DFT results

B12MgSi2 (Cmc21)
functional: DFT-r2SCAN
shear modulus: 143 GPa
Young's modulus: 337 GPa

Tb2MgS4 (Cmc21)
functional: DFT-r2SCAN
shear modulus: 38 GPa
Young's modulus: 97 GPa

MnZrO3 (R3c)
functional: r2SCAN+U
shear modulus: 75 GPa
Young's modulus: 197 GPa

Cl3Cr2H3O3 (Cm)
functional: r2SCAN+U
shear modulus: 11 GPa
Young's modulus: 30 GPa